DFT results

Within BEEF-vdW, SrCdZn2Si2 [P-3m1] is found to have a density of states within about 0.2 eV of the Fermi level of 0.213 states/eV per atom.

Within DFT (LDA), TaNbSiC3 [P3m1, #156] (lattice fixed to that of TaCrSiC3) is found to have a density of states within about 0.2 eV of the Fermi level of 0.435 states/eV per atom.

HfNiSi4 [R-3m] was studied in r2SCAN+rVV10 (remark: doubtful: the average over energy may be far from the value at the Fermi level itself, and can even change the other way), where its density of states within about 0.2 eV of the Fermi level equals 0.310 states/eV per atom.

Cs2ZnF5 [P4/mmm, #123] was studied in r2SCAN+SOC (remark: doubtful: the average over energy may be far from the value at the Fermi level itself, and can even change the other way), where its density of states within about 0.2 eV of the Fermi level equals 0.868 states/eV per atom.